Computed values

| crystal | symmetry | system | theory | remark | result |
|---|---|---|---|---|---|
| HfAg3 | #221 | - | WC | - | N(E) within ~0.2 eV of E_F 1.163 states/eV per atom; mean magnitude of the group velocity on the Fermi surface 3.391 10⁵ m/s |
| TiPdSi2 | #11 | pressure: 6 GPa | PBEsol | - | N(E) within ~0.2 eV of E_F 0.324 states/eV per atom |
| Cd3SnSe2Te2 | Pmmm | - | PBEsol | - | N(E) within ~0.2 eV of E_F 0.166 states/eV per atom |
| WMoN2 | #25 | - | WC | - | N(E) within ~0.2 eV of E_F 0.530 states/eV per atom; mean magnitude of the group velocity on the Fermi surface 5.380 10⁵ m/s |
| Mn2NiO3 | #164 | - | PBE | - | N(E) within ~0.2 eV of E_F 0.974 states/eV per atom; spin polarisation near the Fermi level -25.64 %; maximum site-projected spin moment 4.101 Bohr magnetons |
| Heusler MnNi2Sb | - | - | PW91 | - | N(E) within ~0.2 eV of E_F 0.578 states/eV per atom; mean magnitude of the group velocity on the Fermi surface 4.223 10⁵ m/s; spin polarisation near the Fermi level -11.36 %; maximum site-projected spin moment 3.638 Bohr magnetons |
| La2NiMnS6 | #225 | pressure: 5 GPa | PBEsol | - | N(E) within ~0.2 eV of E_F 0.318 states/eV per atom; spin polarisation near the Fermi level -12.56 %; maximum site-projected spin moment 2.788 Bohr magnetons |
| CoCuMo2 | #123 | - | LDA | - | N(E) within ~0.2 eV of E_F 1.000 states/eV per atom; mean magnitude of the group velocity on the Fermi surface 3.505 10⁵ m/s |
| HfZr3N4 | #12 | -1% [100] uniaxial strain | PBE | - | N(E) within ~0.2 eV of E_F 0.329 states/eV per atom; strain energy E_s 1.251 meV/atom; uniaxial stress (tension positive) -3.230 GPa |
| SiSn | #119 | pressure: 6 GPa | PBEsol | - | N(E) within ~0.2 eV of E_F 0.378 states/eV per atom; mean magnitude of the group velocity on the Fermi surface 12.82 10⁵ m/s |
| VNiSi | F-43m | +1.12% shear strain between [001] and [110] | PBE | - | N(E) within ~0.2 eV of E_F 1.273 states/eV per atom; mean magnitude of the group velocity on the Fermi surface 1.399 10⁵ m/s; spin polarisation near the Fermi level 84.91 %; maximum site-projected spin moment 0.986 Bohr magnetons |
| IrPtCu6 | #187 | - | PBE | - | N(E) within ~0.2 eV of E_F 0.594 states/eV per atom |
| Ti4MoC5 | #166 | +1.5% [0001] uniaxial strain | PBEsol | - | N(E) within ~0.2 eV of E_F 0.242 states/eV per atom |
| CoPdO2 delafossite | - | - | PBEsol | - | N(E) within ~0.2 eV of E_F 1.058 states/eV per atom; mean magnitude of the group velocity on the Fermi surface 1.824 10⁵ m/s |
| KNi2Se2 | #139 | (001) in-plane biaxial strain of +2% | PBEsol | - | N(E) within ~0.2 eV of E_F 1.065 states/eV per atom; strain energy E_s 3.267 meV/atom; average in-plane stress (σ_xx + σ_yy)/2 (tensile > 0) 1.322 GPa |
| MnNiZnSn | P4mm | - | PBE | - | N(E) within ~0.2 eV of E_F 0.574 states/eV per atom; mean magnitude of the group velocity on the Fermi surface 4.101 10⁵ m/s; spin polarisation near the Fermi level -29.49 %; maximum site-projected spin moment 3.297 Bohr magnetons |
| InBSb2 | #156 | pressure: 1.5 GPa | WC | - | N(E) within ~0.2 eV of E_F 0.264 states/eV per atom; mean magnitude of the group velocity on the Fermi surface 5.248 10⁵ m/s |
| BaFe2PAs | #107 | (110) in-plane biaxial strain of +3% | PBE | - | N(E) within ~0.2 eV of E_F 0.636 states/eV per atom; strain energy E_s 16.98 meV/atom; average in-plane stress (σ_xx + σ_yy)/2 (tensile > 0) 4.417 GPa |
| RbAgF3 | #221 | - | WC | - | N(E) within ~0.2 eV of E_F 0.257 states/eV per atom |
| CSi3 | P3m1 | - | r2SCAN | - | N(E) within ~0.2 eV of E_F 0.201 states/eV per atom; mean magnitude of the group velocity on the Fermi surface 5.583 10⁵ m/s |
| AuAg2CuIn | #160 | pressure: 4 GPa | LDA | doubtful | N(E) within ~0.2 eV of E_F 0.259 states/eV per atom |
| CuPt7 | #225 | - | AM05 | - | N(E) within ~0.2 eV of E_F 1.163 states/eV per atom |
| In2GaSeS3 | #156 | - | rev-vdW-DF2 | - | N(E) within ~0.2 eV of E_F 0.432 states/eV per atom |
| SnCdS2 | #123 | - | LDA | - | N(E) within ~0.2 eV of E_F 0.181 states/eV per atom; mean magnitude of the group velocity on the Fermi surface 7.109 10⁵ m/s |